DFT-r2SCAN gives an O atom (bonded to 2 In and 2 Zn; 3.26 Å from the defect) at interstitial H (charge -1; as a hydroxyl; nearest metals Zn at 2.3 Å, Zn at 2.4 Å, Zn at 2.4 Å, Zn at 2.5 Å and In at 2.8 Å) in a-In-Zn-O (cation ratio In:Zn = 1:5) (remark: such values missed their lab check; a learned potential made the glass; it may ionize in a larger cell; metals trap two of the electrons, and in HSE06 such forms are almost never as stable as charge +1) a NQCC C_Q for ¹⁷O of 3.12 MHz and an asymmetry parameter η of the electric field gradient tensor of 0.81.
r2SCAN+rVV10 predicts that scandium-doped wurtzite AlN (50% of cation sites) ((0001) epitaxial film, -1% biaxial strain, alloy modeled by one Al$_{24}$Sc$_{24}$N$_{48}$ SQS) has an average Bader charge of Al of 2.49 e, an average Bader charge of Sc of 1.88 e and an average Bader charge of N of -2.19 e.
PBEsol ΔSCF on r2SCAN+rVV10 geometries predicts that an O atom (bonded to C and Al; accepting an H bond from O; one of 2 alike) of intact adsorbed Al(OiPr)3 on SiO$_2$(101) (α-cristobalite, single SiOH: 4.9 nm⁻²) (surface concentration Γ = 0.61 nm⁻²) (remark: not checked against measurements) has a core-level O 1s binding-energy shift (relative to O bonded to C and Al in gaseous Al(OiPr)3) of -0.41 eV.
r2SCAN on r2SCAN+rVV10 geometries gives a surface Ni atom (bonded to 4 Si, and to C and In of the adsorbate; 0.4 Å above the adsorbate-free surface's top heavy atom) beside intact adsorbed InMe3 on clean (010) face of orthorhombic NiSi (Pnma, shortest axis b) (surface concentration Γ = 0.89 nm⁻²) (remark: the thin slab distorts; the surface is metastable, as it has a lower form; partly dissociated, with a bond stretched by over 18%; at best metastable, as a reacted form is lower) a Bader atomic charge q(Ni) in the electronic ground state of -0.29 e and a Bader charge of Ni with the core hole (hole charge included) of 0.02 e.
scalar-relativistic r2SCAN predicts that an isolated system of one neutral strontium atom and one neutral cadmium atom (pair potential normalized to the Coulomb repulsion of the bare nuclei, lowest electronic state obtained) (remark: not checked against measurements) has a Coulomb screening function at an internuclear distance of 0.3 Å of 0.123, a Coulomb screening function at an internuclear distance of 0.35 Å of 0.0984, a Coulomb screening function at an internuclear distance of 0.4 Å of 0.0791, a Coulomb screening function at an internuclear distance of 0.45 Å of 0.0627, a Coulomb screening function at an internuclear distance of 0.5 Å of 0.0507 and a Coulomb screening function at an internuclear distance of 0.6 Å of 0.0348.
CCSD(T)//ωB97X-D3(BJ) predicts that electron-impact production of Cl⁺ from gaseous SbCl with neutral Sb and 2 free electrons in the final state (remark: not checked against measurements) has a minimum energy thermochemically required for the reaction at 0 K of 15.88 eV.
harmonic transition-state theory on rev-vdW-DF2 gives the reaction PFO* → PO* + F* on Mo(110) (remark: this method missed its lab check on barriers) a log10 of the forward rate constant in s⁻¹ at 200 °C of 6.8, a log10 of the forward rate constant in s⁻¹ at 300 °C of 7.9, a log10 of the forward rate constant in s⁻¹ at 400 °C of 8.7 and a log10 of the reverse rate constant in s⁻¹ at 300 °C, per site at unit coverages of 1.0.
HSE06 on r2SCAN geometries gives an O atom (bonded to 1 In, 1 Ga and 2 Zn; 2.64 Å from the defect) at an O vacancy holding two H (charge +2; as one H on metal and a hydroxyl; the missing O was bonded to 2 In and 1 Zn; nearest metals In at 2.1 Å, In at 2.1 Å, Zn at 2.6 Å, Zn at 3.6 Å and Zn at 3.6 Å) in underdense amorphous InGaZnO$_4$ of density 5.53 g/cm³ (remark: such values missed their lab check; a learned potential made the glass) a NQCC C_Q for ¹⁷O of 2.54 MHz.